{"formula": "Y-decorated O vacancy (2 Y for 2 adjacent Hf) near the interface of m-HfO2(001) on a-SiO2", "case": "0.2 Å into the monoclinic HfO2 from interface 1", "xc": "DFT (r2SCAN)", "remark": "one site in one model; one charge is only metastable; the defect moves or rebonds away from this site; the same calculation in HSE06 missed its lab check", "transition level above valence band of monoclinic HfO2 (+1/0) [eV]": -1.09, "transition level above valence band of monoclinic HfO2 (0/-1) [eV]": 6.28}